{"formula": "RbBaSrTlI6", "sg": "R3", "xc": "r²SCAN", "formation energy [eV/atom]": -1.83}
{"formula": "Ti2NbWAl2", "sg": "#107", "xc": "r²SCAN", "formation energy [eV/atom]": -0.28}
{"formula": "Sr5MgSe6", "sg": "#12", "xc": "PBEsol", "formation energy [eV/atom]": -1.90}
{"formula": "MgCrO4", "sg": "Cmcm", "measured": "MgCrO4 (phase not stated): formation enthalpy = -321.1 kcal/mol (298 K)", "xc": "r²SCAN", "formation energy [eV/atom]": -2.28}
{"formula": "BaGeSb", "sg": "P-6m2", "xc": "PBEsol", "formation energy [eV/atom]": -0.61}
{"formula": "Ti2RhPtAl2", "sg": "P-6m2", "xc": "LDA", "formation energy [eV/atom]": -0.88}
{"formula": "TaIrNi", "sg": "#194", "xc": "HSE06", "formation energy [eV/atom]": -0.57}
{"formula": "NaMgIrH6", "sg": "#216", "xc": "SCAN", "formation energy [eV/atom]": -0.49}
{"formula": "BaCuAs", "sg": "P-6m2", "xc": "AM05", "formation energy [eV/atom]": -0.74}
{"formula": "TaTiSi2", "sg": "Pmn21", "xc": "HSE06", "remark": "doubtful: it includes the strain energy of another functional's geometry", "formation energy [eV/atom]": -0.68}
{"formula": "MgGeF6", "sg": "#225", "xc": "r²SCAN", "formation energy [eV/atom]": -3.13}
{"formula": "Zn2GeSiBiSb3", "sg": "P1", "xc": "HSE06", "formation energy [eV/atom]": 0.00}